First-principles data

SnSi4Ge5 (space group I-4m2), neutral Sn-on-Si antisite (site 1 of 2), 30-atom cell, from the pure elements by PBEsol → defect formation energy 0.18 eV
orthorhombic Ti₂GaAl (space group Cmmm), neutral vacancy on the Ga sublattice, 32-atom cell, from the pure elements by r²SCAN (remark: doubtful: it includes the strain energy of another functional's geometry) → defect formation energy 2.94 eV
GeSi2 (space group P-1), neutral Ge-on-Si antisite (site 4 of 4), 24-atom cell, Ge-rich by MACE-MPA-0 (machine-learned potential) → defect formation energy 0.06 eV
Cs2PdI6 (space group Fm-3m), neutral Pd vacancy, 36-atom cell, from the pure elements by r²SCAN (remark: doubtful: it includes the strain energy of another functional's geometry) → defect formation energy 3.39 eV